DFT results

GGA-PBEsol predicts that Co substituting for Fe in FeF3 [I41/amd] (1 in 8) has a substitution energy of 1.73 eV.
vdW-DF-cx predicts that a substitutional Ga impurity at the Sn site in monoclinic ZrTi2SnS8 [P2/m, no. 10] (substitution level 1/4) (remark: doubtful: it includes the strain energy of another functional's geometry) has a substitution energy of -0.17 eV.
HSE gives a substitutional Mg impurity at the In site (site 2 of 3) in orthorhombic ordered In0.375Ga0.25Al0.375As [P222, no. 16] (substitution level 1/6) (remark: doubtful: it includes the strain energy of another functional's geometry) a substitution energy of 0.43 eV.
PET-OMat-S (machine-learned potential) gives a substitutional Li impurity at the vanadium site in AlB2-type VB2 [P6/mmm, no. 191] (substitution level 1/8) a substitution energy of 1.39 eV.
GGA-PBEsol predicts that a substitutional Zr impurity at the Zn site in ilmenite-type ZnSnO3 [R-3, no. 148] (substitution level 1/8) has a substitution energy of -3.55 eV.
PET-OMat-S (machine-learned potential) gives a substitutional Ni impurity at the Cu site in hexagonal V4AuCuC2 [P-6m2, no. 187] (substitution level 1/4) a substitution energy of -0.17 eV.
r2SCAN+SOC gives a substitutional Sn impurity at the Ge site in tetragonal PdNiGe [P4/nmm, no. 129] (substitution level 1/8) (remark: doubtful: it includes the strain energy of another functional's geometry) a substitution energy of 0.61 eV.
GGA-PBEsol gives a substitutional In impurity at the Ge site in tetragonal BeHgGeSe4 [I-4, no. 82] (substitution level 1/5) a substitution energy of 0.42 eV.
r²SCAN predicts that a substitutional Al impurity at the Zn site (14-fold site) in tetragonal Pd4Zn2GaSn [P4/mmm, no. 123] (substitution level 1/8) has a substitution energy of -0.39 eV.
HSE gives a substitutional Ni impurity at the Al site in hexagonal YPd2Al3 [P6/mmm, no. 191] (substitution level 1/18) a substitution energy of 0.78 eV.
SevenNet-l3i5 (machine-learned potential) gives S substituting for F in Rb2NaTiF6 [Fm-3m] (1 in 24) a substitution energy of 2.98 eV.
optB88-vdW predicts that Ag substituting for Ir in Ti6IrPd [Pm-3] (1 in 4) (remark: doubtful: it includes the strain energy of another functional's geometry) has a substitution energy of 2.24 eV.
r²SCAN predicts that a substitutional B impurity at the Si site in tetragonal Ag2ZnSiTe4 [I-42m, no. 121] (substitution level 1/5) (remark: doubtful) has a substitution energy of 1.26 eV.
r2SCAN+rVV10 predicts that a substitutional Bi impurity at the Te site (next to 3 Hg and 1 Zn) in orthorhombic ordered Hg0.5Zn0.5Te [Pmn2_1, no. 31] (substitution level 1/16) has a substitution energy of 1.49 eV.
r2SCAN+rVV10 gives Ru substituting for W in scheelite-type BaWO4 [I41/a] (1 in 8) a substitution energy of 6.43 eV.
GGA-PBEsol predicts that a substitutional Ge impurity at the Si site in orthorhombic CaLaGaSi [Amm2, no. 38] (substitution level 1/7) has a substitution energy of -0.28 eV.